Within ωB97M-V/SMD//B3LYP-D4 with no outer waters, [Sn(H2O)5]²⁺ + H3SiO4⁻ = [Sn(H3SiO4)(H2O)4]⁺ + H2O (aqueous) (ligand, in any protonation state: silicate) (remark: this method missed its lab check; the method's mean absolute error on like measurements is 8.1 log units) is found to have a log10 of the stability constant at 25 °C of 15.6 and a standard free energy of reaction (ΔG°_r, 25 °C) of -88.9 kJ mol⁻¹. The recoil ejection of N from the surface of AlN(10-10) surface without adsorbates (kick along the outward normal to the N atom, which has 3 N-Al bonds to the surface and is outermost, 0.93 nm² cell at 0 K, one trajectory after a recoil of 11.28 eV) was studied in r²SCAN molecular dynamics, where its force pulling the N atom back toward the surface at 4.4 fs equals 4.72 eV/Å, its force pulling the N atom back toward the surface at 9.35 fs equals 6.36 eV/Å, its force pulling the N atom back toward the surface at 14.42 fs equals 5.84 eV/Å, its force pulling the N atom back toward the surface at 21.83 fs equals 1.75 eV/Å, its force pulling the N atom back toward the surface at 30.13 fs equals 1.36 eV/Å and its force pulling the N atom back toward the surface at 39.3 fs equals 1.05 eV/Å. the gas-phase reaction Mg(acac)2(OMe2) → Mg(acac)2 + Me2O (acac: acetylacetonato) was studied in ωB97M-V//PBE0-D3(BJ) (remark: not checked against measurements), where its bond dissociation enthalpy (BDE) at 298 K equals 45.2 kJ mol⁻¹, its reaction Gibbs energy, ΔrG, at T = 298 K and p = 1 bar equals 2 kJ mol⁻¹, its reaction Gibbs energy, ΔrG, at T = 500 K and p = 1 bar equals -29 kJ mol⁻¹ and its reaction Gibbs energy, ΔrG, at T = 700 K and p = 1 bar equals -60 kJ mol⁻¹. hexafluoroacetylacetone (enol) adsorbed on dried amorphous SiO2, with strained, exposed Si and 1.4 free OH per nm² (coverage 0.69 per nm², reacted: split into C5HO2F6 (on Si) and H (on O), 1 O-H bond opened) was studied in HSE06-D3//r²SCAN+rVV10 (remark: the same calculation in r2SCAN+rVV10 missed its lab check; one small patch, and a learned potential made the glass; the surface is metastable, as it has a lower form; other products may be lower), where its reactive chemisorption energy, gas-phase reference (negative = exothermic) equals -2.64 eV. Within r²SCAN+rVV10//rev-vdW-DF2, Ta(HF)NF adsorbed on N-terminated ε-TaN(10-11) (remark: the same calculation in rev-vdW-DF2 missed its lab check) is found to have an E_f (vs. Ta(s), HF(g), NH3(g), H2(g)) of -3.95 eV. Within LAK on r²SCAN geometries, an O atom (bonded to 2 In and 2 Zn; 2.53 Å from the defect) at an O vacancy (charge 0; the missing O was bonded to 2 In and 2 Zn; nearest metals In at 1.6 Å, In at 1.9 Å, Zn at 2.4 Å, Zn at 3.1 Å and Ga at 3.6 Å) in amorphous InGaZnO4 with a low mass density of 5.53 g cm⁻³ (remark: such values missed their lab check; a learned potential made the glass) is found to have a ¹⁷O quadrupolar coupling constant C_Q of -1.46 MHz. [Al(C4H5O6)(H2O)4]²⁺(aq) (octahedral, singlet, ligand bound by 1 alcohol OH and 1 carboxyl O, protonated at alcohol O, carboxyl O and coordinated alcohol O; ligand, in any protonation state: L-tartrate) was studied in B3LYP-D4/C-PCM with no outer waters, where its highest harmonic vibrational frequency equals 3802 cm-1. A Re substitutional on Ta (Re_Ta) in B-Ta2O5 was studied in HSE06 hybrid DFT (remark: a charge may not be stable), where its lowest stable defect charge state equals -3 e. The reaction Al(CH3)3(g) → Al(CH3)2* + CH3* (dissociative adsorption) at the two atoms of one dimer (bare As and bare As) on β phase of the clean GaAs(001)-c(4×4) surface (the dimer is the middle one of its block, 1.28 nm² cell) was studied in r²SCAN+rVV10, where its r(Al-As), bond formed, in the product geometry equals 2.51 angstrom and its r(C-As), bond formed, in the product geometry equals 1.96 angstrom. A W substitutional on Si (W_Si) in 4H-SiC (space group P63mc, hexagonal) (4H polytype, quasi-cubic (k) Si site, neutral, 2 unpaired electrons) was studied in r2SCAN meta-GGA, where its distance of the tungsten atom from its nominal lattice position equals 0.10 angstrom. Within rev-vdW-DF2//r²SCAN+rVV10, the etch step *NH2 + *NH → *N + NH3(g) (NH3 forming from NH2 and a neighbouring NH; once the site has reacted with 3 HF) on bare beta-Si3N4(0001) (1.50 nm² cell) (remark: not checked against measurements; the initial surface may have a lower form; the surface is metastable, as it has a lower form) is found to have an activation energy of 0.94 eV, a reverse reaction barrier with the products still adsorbed of 1.19 eV and an overall energy barrier, desorption included (largest energy rise from any state to any later state) of 2.16 eV. Within r²SCAN-D4//ωB97X-D3(BJ), gaseous AlH(NMe2) (name: (dimethylamido)hydridoaluminium) (remark: not checked against measurements) is found to have a vertical ionization potential of 7.65 eV, an IE_ad of 6.83 eV, an EA (vertical) of 0.53 eV, an adiabatic electron affinity Eea of 0.91 eV and a vertical photodetachment energy of the anion of 1.15 eV. Within vdW-DF2, the TiCl4 adsorption complex on clean Ir(111) (coverage 0.98 per nm², intact) is found to have a shortest adsorbate–surface Ti–Ir distance of 2.42 angstrom. Within r²SCAN+rVV10//rev-vdW-DF2, CCHCC* on Rh(211) (remark: the same calculation in rev-vdW-DF2 missed its lab check; the slab's lower magnetic state isn't used) is found to have a reaction energy of formation from gaseous CH4 and gaseous H2 of 5.26 eV. the elementary step NH2* → NH* + H* on NH-precovered Ru(0001) (5.9 NH/nm²) (1.02 nm² cell) was studied in harmonic transition-state theory on r²SCAN+rVV10//rev-vdW-DF2 (remark: the same calculation in rev-vdW-DF2 missed its lab check on clean surfaces' barriers; the layer rearranges into a lower form than its reference; counts from the reactant's rearranged layer), where its log10(kf/s⁻¹) at 200 °C equals 4.0, its log10(kf/s⁻¹) at 300 °C equals 5.6 and its log10(kf/s⁻¹) at 400 °C equals 6.7. bulk tetragonal (P42/nmc) Hf0.5Zr0.5O2 (ordered alloy, clamped to the polar phase's lattice in its (100) plane, pseudocubic indices, fourfold axis in the plane along the polar phase's long axis) was studied in PBEsol on r²SCAN+rVV10 geometries (remark: not checked against measurements), where its energy relative to the polar phase at that lattice equals 60 meV per formula unit. Within DD-PBE0 on HSE06 geometries, the Au-C pair (Au_Si–C_Si) in diamond cubic Si (space group Fd-3m, cubic) (charge -1, spin 1, about C3v symmetry, nucleus: Si with 4 Si at 2.36 Å, 6.22 Å from the atom with the most spin, mean of 3 alike) is found to have a ∫(ρ↑ − ρ↓) dV over the atom's Voronoi cell of 0.018 electrons. The reaction Al* + 3 F* + SiI4(g) → Al vacancy + AlF2I(g) + SiFI3(g) at a top Al atom (originally bonded to 3 F and 3 O) on fluorinated alpha-Al2O3(0001), 10.2 F/nm² (in a rebuilt form of the surface, 1.37 nm² cell) was studied in ωB97M-V//r²SCAN+rVV10 (remark: r2SCAN+rVV10 missed its lab check on which materials etch; the starting site has a lower form; the surface has many rebuilt forms, and lower ones may exist), where its overall reaction energy per removed atom equals 4.33 eV. a Si vacancy with added H near the interface of SiO2 on Si(001) (model 3) (3.4 Å into the Si from interface 1) was studied in HISS (remark: one site in one model; one charge is only metastable; includes a wider rearrangement of the stack; the same calculation in HSE06 missed its lab check), where its Et − Ev (-1/-2), Si equals 1.76 eV. Within transition-state theory on r²SCAN+rVV10, the reaction Si3H8(g) + H* → SiH3* + Si2H6(g) (exchange with a surface group; the two bonds swap partners) at a surface Ge atom on hydrogen-covered germanium (111) surface (1.25 nm² cell) (remark: not checked against measurements) is found to have a log10 of the gas-surface reaction rate in s⁻¹ per free site at a reactant gas pressure of 1 Torr and 300 °C of -14.7, a log10 of the gas-surface reaction rate in s⁻¹ per free site at a reactant gas pressure of 1 Torr and 400 °C of -12.2, a log10 of the gas-surface reaction rate in s⁻¹ per free site at a reactant gas pressure of 1 Torr and 500 °C of -10.4, a log k (base 10, s⁻¹) referenced to the adsorbed state, T = 300 °C of -5.4, a log k (base 10, s⁻¹) referenced to the adsorbed state, T = 400 °C of -2.7 and a log k (base 10, s⁻¹) referenced to the adsorbed state, T = 500 °C of -0.7. Within transition-state theory on rev-vdW-DF2//r²SCAN+rVV10, the reaction O-H* + MoO2Cl2 → O-MoO2Cl* + HCl (first ligand exchange) on hydroxylated rutile SnO2(110), with 4.7 terminal OH and 4.7 bridging OH per nm² (1.29 nm² cell) (remark: r2SCAN+rVV10 missed its lab check on barriers; sensitive to the slab's thickness) is found to have a log10 of the gas-surface reaction rate in s⁻¹ per free site at a reactant gas pressure of 1 Torr and 100 °C of 2.8, a log10 of the gas-surface reaction rate in s⁻¹ per free site at a reactant gas pressure of 1 Torr and 200 °C of 2.3, a log10 of the gas-surface reaction rate in s⁻¹ per free site at a reactant gas pressure of 1 Torr and 300 °C of 2.0, a log10 of the gas-surface reaction rate in s⁻¹ per free site at a reactant gas pressure of 1 Torr and 400 °C of 1.9, a log k (base 10, s⁻¹) referenced to the adsorbed state, T = 100 °C of 7.5 and a log k (base 10, s⁻¹) referenced to the adsorbed state, T = 200 °C of 8.8. Within DFT (PBEsol), a single W adatom on Cu(100) with Si in a quarter of its top layer (remark: not checked against measurements; the adatom is metastable, as it's lower once it enters or rearranges the surface; functionals disagree on its spin; the added element's arrangement is assumed) is found to have an adatom migration barrier for hopping in the most favourable direction of 1.372 eV and an adatom–surface atom exchange barrier, Eex of 0.030 eV. Within r²SCAN+rVV10//rev-vdW-DF2, an atomic O adlayer on Si-terminated HfSi(210) (b < c < a) (1.07 nm² cell) (remark: not checked against measurements) is found to have a mean reaction energy per adsorbate for forming the adlayer from O2(g), at 0.9 nm⁻² of -4.30 eV, a mean reaction energy per adsorbate for forming the adlayer from O2(g), at 3.7 nm⁻² of -4.24 eV, a mean reaction energy per adsorbate for forming the adlayer from O2(g), at 5.6 nm⁻² of -4.24 eV, a mean reaction energy per adsorbate for forming the adlayer from O2(g), at 7.5 nm⁻² of -4.24 eV, a mean reaction energy per adsorbate for forming the adlayer from O2(g), at 9.4 nm⁻² of -4.21 eV and a mean reaction energy per adsorbate for forming the adlayer from O2(g), at 11.2 nm⁻² of -4.18 eV. The reaction MoO2Cl2 → MoO2Cl* + Cl* at a full inhibitor layer of aniline (bound by aniline → C6H6N* + ½ H2; 2.6 per nm²) on bare Mo(110) surface (1.54 nm² cell, gas at 10 Pa) was studied in transition-state theory on rev-vdW-DF2//r²SCAN+rVV10 (remark: not checked against measurements; from a constrained structure, not a true saddle; the adsorbed precursor is ionized, so this holds only at about one per cell; the product can fall back, so it assumes a further step that takes 1 s; the top may be a constrained point on the way into the layer; with estimated vibrations), where its log10 of the site-normalized net reaction rate in s⁻¹ at 250 °C, with competing channels neglected equals -12.4, its log10 of the site-normalized net reaction rate in s⁻¹ at 400 °C, with competing channels neglected equals -12.8 and its log10 of the site-normalized net reaction rate in s⁻¹ at 550 °C, with competing channels neglected equals -13.0. A surface Ni atom (bonded to 4 Si, and to 2 C of the adsorbate; 0.2 Å above the adsorbate-free surface's top heavy atom) beside intact adsorbed acetylacetone (enol) on bare (010) surface of NiSi (space group Pnma, b < a and b < c) (coverage 0.89 per nm²) was studied in r²SCAN ΔSCF on r²SCAN+rVV10 geometries (remark: its lab check passed, but had no case like this; the thin slab distorts; the surface is metastable, as it has a lower form; its calibration, in a metal, may not carry over), where its Ni 2p3/2 binding energy (referenced to the Fermi level, calibrated to one measured line) equals 853.03 eV. an isolated pair of neutral K and Tl atoms (lowest electronic state found, relative to the separate atoms) was studied in scalar-relativistic MP2 (remark: not checked against measurements; lacks spin-orbit coupling, which matters here), where its V(r = 1.6 Å) equals 19.83 eV, its V(r = 1.8 Å) equals 10.16 eV, its V(r = 2 Å) equals 5.197 eV, its V(r = 2.2 Å) equals 2.587 eV, its V(r = 2.4 Å) equals 1.221 eV and its V(r = 2.6 Å) equals 0.535 eV. Within scalar-relativistic ωB97M-V, the isolated neutral B–Mo diatomic system (lowest electronic state found, head-on collision, by centre-of-mass energy) (remark: not checked against measurements) is found to have an apsis of the collision at 1000 eV of 0.3789 angstrom and an apsis of the collision at 3000 eV of 0.2359 angstrom. An oxygen divacancy (V_O–V_O) in cubic Sc2O3 (space group Ia-3, cubic) (in its lowest form at each charge) was studied in HSE06 hybrid DFT (remark: the supercell may bias an open shell's anisotropy; not checked against measurements), where its lowest (most negative or least positive) strain derivative of the formation energy among defect orientations, (001) biaxial tension, charge state +1, Fermi level at the valence band maximum equals -14 meV/%, its maximum dE_f/dε over defect orientations for biaxial tensile strain in the (001) plane, q = +1, EF at the VBM equals 1 meV/%, its rate of change of the formation energy with uniaxial-stress tensile strain along [110], q = +1, Fermi energy at the valence band edge, lowest value over orientations equals -32 meV/% and its strain coefficient of the formation energy (tension positive) for uniaxial loading along [110] with free lateral relaxation, most positive over orientations, charge +1, Fermi level at EV equals 32 meV/%. An O atom (bonded to 2 In and 1 Ga; 3.12 Å from the defect) at interstitial H (charge -1; as a hydroxyl; nearest metals Zn at 2.3 Å, Ga at 2.5 Å, In at 2.5 Å, Zn at 2.7 Å and Ga at 2.8 Å) in a-InGaZnO (In:Ga:Zn = 4:1:1) was studied in LAK on r²SCAN geometries (remark: such values missed their lab check; a learned potential made the glass; it may ionize in a larger cell; metals trap two of the electrons, and in HSE06 such forms are almost never as stable as charge +1), where its ¹⁷O quadrupolar coupling constant C_Q equals 3.60 MHz. a free-standing (111) slab of monoclinic (P21/c) HfO2 with 5 cation layers (with 1 H2O taken up on each face per 49 Å² cell) was studied in r²SCAN+rVV10 (remark: not checked against measurements), where its cation layer 1 effective coordination number (layers numbered from the surface, mean of top and bottom) equals 5.9, its cation layer 2 effective coordination number (layers numbered from the surface, mean of top and bottom) equals 6.6 and its cation layer 3 effective coordination number (layers numbered from the surface, mean of top and bottom) equals 6.8. The reaction Al* + 3 F* + H2(g) → AlHF2(g) + HF(g) at the added Al atom (originally bonded to 5 F) on α-AlF3(01-12) with one added AlF3 unit (1.92 nm² cell) was studied in rev-vdW-DF2//r²SCAN+rVV10 (remark: r2SCAN+rVV10 missed its lab check on which materials etch), where its overall reaction energy per removed atom equals 4.37 eV. Li in an interstitial position (Li_i) in monoclinic Ga2O3 (in the lowest form on its migration path) was studied in HSE06 hybrid DFT (remark: not checked against measurements), where its relaxation volume in charge state +1 with the Fermi level at the valence band maximum equals 5.6 Å^3 and its Ω_rel for q = +1 with EF at the conduction-band minimum equals 13.0 Å^3.